First-principles data

(010)-oriented Cs$_4$RuO$_4$ surface in No. 12, film 6.6 angstroms in thickness | DFT (PBEsol) | surface energy: 0.3 J/m²
Cu3NiTeSe3 in R3m | DFT (PBEsol) | mean atomic volume: 20 Å³/atom
TiMo$_3$S$_7$Se in No. 6 | mBEEF | electronic density of states near the Fermi level (within about 0.4 eV): 0.285 states/eV per atom
Bi2Sb2S3Se3 in Pmc21, sheet, 1 layer | HISS | average electron effective mass: 0.17 m0